Task: estimate the G0W0@ωB97X-D3(BJ)//ωB97X-D3(BJ) result for gaseous [TaF5]2 (name: tantalum pentafluoride dimer) (remark: not checked against measurements).
Answer: binding energy of occupied level 1, counted from the highest, with levels of like energy grouped 15.6 eV, binding energy of occupied level 2, counted from the highest, with levels of like energy grouped 15.9 eV, binding energy of occupied level 3, counted from the highest, with levels of like energy grouped 16.3 eV, binding energy of occupied level 4, counted from the highest, with levels of like energy grouped 16.7 eV, binding energy of occupied level 5, counted from the highest, with levels of like energy grouped 17.0 eV and binding energy of occupied level 6, counted from the highest, with levels of like energy grouped 17.5 eV

Q: What does r2SCAN with HSE06 band edges give for Rh_Zr in ZrSiO4 [I4_1/amd] (under the most favourable growth conditions for the dopant, Δμ_Rh = -0.32 eV and Δμ_Zr = -8.92 eV relative to the elemental phases) (remark: not checked against measurements)?
A: The defect formation energy E^f for a mid-gap Fermi level is 2.38 eV.

Q: What does DFT (r2SCAN) give for B bound to the Co vacancy in cobalt silicide CoSi [P2_13] (B with 3 Co and 4 Si neighbors)?
A: The B LVM energy (lowest of 3 modes, fixed host) is 37 meV, the intermediate ħω of the three localized B modes in a rigid host lattice is 55 meV and the ħω_max of the three B modes (fixed host) is 69 meV.

Task: estimate the ωB97X-D3(BJ) result for the gas-phase abstraction SiH(CH3)3 + CH3 → SiH(CH2)(CH3)2 + CH4.
Answer: entropy change from separated reactants to the transition state on the doublet potential energy surface at 298 K and 1 bar -119.0 J/(mol K) and ΔE_ZPE (doublet TS minus separated reactants) -2.6 kJ/mol

Q: What does PBE0-D3(BJ)//ωB97X-D3(BJ) give for the GaH3···AlH2F product complex formed by gas-phase ligand exchange between GaH2F and AlH3 (total electron spin 0) (remark: not checked against measurements)?
A: The ΔH(298 K) relative to separated reactants is -206.8 kJ/mol.

Q: What does r2SCAN+rVV10 give for a surface O atom (bonded to Si, and to Si of the adsorbate; 0.5 Å below the adsorbate-free surface's top heavy atom; one of 3 alike) beside the adsorbed product of the step O-H* + (O)2Si(OEt)2* → (O)3Si(OEt)* + EtOH (earlier: Si(OEt)4 binds at O-H and loses OEt as EtOH, then the grafted group loses OEt as EtOH to another O-H) on SiO2 (amorphous, 4.1 surface OH per nm²) (adsorbed at a surface density of 0.69 × 10¹⁴ per cm²) (remark: one small patch, and a learned potential made the glass; the surface is metastable, as it has a lower form; the product may have lower forms)?
A: The O–Si bond length is 1.65 Å and the O–Si bond length to the adsorbate is 1.65 Å.

Q: What does r2SCAN ΔSCF on r2SCAN+rVV10 geometries give for a C atom (bonded to 3 H and C; C-C 1.54 Å) of intact adsorbed Ta(NtBu)(NEt2)3 on pristine α-Al2O3(0001) (adsorbed at a surface density of 0.73 × 10¹⁴ per cm²) (remark: not checked against measurements; partly dissociated, with a bond stretched by over 18%)?
A: The core-level C 1s binding-energy shift (relative to C bonded to 3 H and C in gaseous Ta(NtBu)(NEt2)3, 1.53 Å from its heavy neighbour) is 0.75 eV, the initial-state part of the C 1s shift (relative to C bonded to 3 H and C in gaseous Ta(NtBu)(NEt2)3, 1.53 Å from its heavy neighbour) is 1.75 eV and the final-state (screening) part of the C 1s shift (relative to C bonded to 3 H and C in gaseous Ta(NtBu)(NEt2)3, 1.53 Å from its heavy neighbour) is -1.00 eV.

Q: What does B2GP-PLYP-D3(BJ)//ωB97X-D3(BJ) give for gaseous SbCl2(OtBu) (name: (tert-butoxo)dichloroantimony) (remark: not checked against measurements)?
A: The vertical ionization energy is 10.33 eV, the electron affinity E(optimized neutral) − E(optimized anion) is 1.49 eV and the anion vertical detachment energy is 3.11 eV.

Task: estimate the hybrid DFT (HSE06) result for an O atom (bonded to 2 Zr at 1.94 to 1.96 Å with an angle of 164°; 2.5 Å from the defect's centre; 3.3 Å into the amorphous ZrO2 from the interface) at an O vacancy (charge +1; spin moment 1 μB; 5.7 Å into the amorphous ZrO2 from the interface) in a stack of a-ZrO2-coated a-Al2O3 (remark: one small model of the interface).
Answer: IAO atomic charge of oxygen in the electronic ground state -0.73 e

Q: What does rev-vdW-DF2//r2SCAN+rVV10 give for the reaction Zn(C2H5)2(g) + H* → ZnC2H5* + C2H6(g) (exchange with a surface group; the molecule's C atom bonds to the surface group's H atom, and the rest of the molecule stays on the surface) at a surface P atom on hydrogen-covered GaP(001)-(2×2) surface (every dimer carrying one H, 1.18 nm² lateral cell) (remark: not checked against measurements)?
A: The ΔE_ads of the pre-reaction complex (negative when bound) is -0.56 eV, the final-state energy with the by-product desorbed, referenced to the isolated reactants is -1.24 eV, the ΔE (separated reactants → adsorbed products, before desorption) is -1.43 eV and the energy change on desorption of the product molecule (adsorbed → gas) is 0.19 eV.

Q: What does PBE0-D3(BJ) on r2SCAN+rVV10 geometries give for the reaction Mg-O + HF → Mg-F + H-O of one molecule with one Mg-O bond in non-crystalline MgAl2O4 (one reaction site selected for a low transition state, bond length 2.01 Å, 5 O on the attacked Mg, 2 Al and 1 Mg on the leaving O, angles to that bond at O of 98° and 151°) (remark: a learned potential made the glass)?
A: The calculated Γ-point band gap of the cell before the molecule is introduced is 6.06 eV and the calculated Γ-point electronic gap of the cell in the initial state (molecule in place, not yet reacted) is 6.16 eV.

Q: What does ωB97M-V//ωB97X-D3(BJ) give for the gas-phase Pt(CH3)2(CO)·N2O reactant complex for oxygen transfer giving PtO(CH3)2(CO) + N2 (total electron spin 0) (remark: not checked against measurements)?
A: The ΔH(298 K) relative to separated reactants is -32.1 kJ/mol.

Task: estimate the ωB97X-D3(BJ) result for the post-reaction adduct of the vapor-phase protonolysis Sc(N(CH3)2)3 + CH3OH → Sc(N(CH3)2)2(CH3O) + HN(CH3)2 (total electron spin 0).
Answer: distance between the Sc and N atoms whose bond is broken in the reaction 2.29 Å, MBO(Sc–N) for the bond broken during the reaction 0.33, distance between the H and O atoms whose bond is broken in the reaction 3.30 Å, MBO(H–O) for the bond broken during the reaction 0.00, Sc-O internuclear distance for the bond formed in going from reactants to products 1.90 Å and Mayer bond order of the Sc–O bond formed in the reaction 0.80

Q: What does DFT (PBEsol) give for t-phase HfO2 (space group P42/nmc) with 3.12 cation% Sr and 6.25 cation% Nb (fully relaxed, single Hf29Nb2SrO64 SQS) (remark: not checked against measurements; the tetragonal cell is distorted, and is tetragonal only on average)?
A: The smallest pseudocubic lattice constant is 5.079 Å, the middle pseudocubic lattice parameter is 5.085 Å and the length of the longest pseudocubic cell edge is 5.143 Å.

Q: What does RPBE give for tantalum atom replacing ruthenium at the Σ3 [1-10](111) symmetric tilt grain boundary in RuAl of CsCl type (one impurity atom per 0.62 nm²) (remark: not checked against measurements)?
A: The solute binding energy at the most stable site relative to a substitutional site in bulk RuAl, negative if bound is -0.48 eV.

Task: estimate the ωB97X-D3(BJ) result for the transition state of the gas-phase ligand exchange SiH2I2 + SiCl(CH3)3 → SiH2ClI + SiI(CH3)3 (singlet path).
Answer: absolute value of the imaginary frequency 127 cm⁻¹ and Hirshfeld charge of the first reactant fragment -0.24 e